Simulation summary

Crystal  Space group  Case  Functional  Density of states within about 0.2 eV of the Fermi level [states/eV per atom]
Mo1 Nb2 Zn1(110) slab  #123  6.9 Å thick  DFT-r2SCAN  0.891